{"formula": "La3Sr2BaTe6", "sg": "P4/mmm, No. 123", "xc": "r2SCAN+rVV10", "surface energy of the lowest termination of the easiest face [J/m²]": 0.46}
{"formula": "Zr2Se", "sg": "Pnnm, No. 58", "xc": "r2SCAN", "surface energy of the lowest termination of the easiest face [J/m²]": 0.84, "work function of the lowest termination of the easiest face [eV]": 3.61}
{"formula": "K4Sc14S21", "sg": "C2/m", "xc": "r2SCAN", "surface energy of the lowest termination of the easiest face [J/m²]": 0.30}
{"formula": "Ca5Si4B30", "sg": "Amm2, No. 38", "xc": "r2SCAN", "surface energy of the lowest termination of the easiest face [J/m²]": 1.61, "share of Si in the easiest face as seen from above [%]": 18}